DFT results

Sb8Se9 (R-3m, no. 166), +1% equibiaxial strain in (0001) by rev-vdW-DF2 -> energy relative to the unstrained cell 1.339 meV/atom, mean in-plane stress, positive in tension 0.803 GPa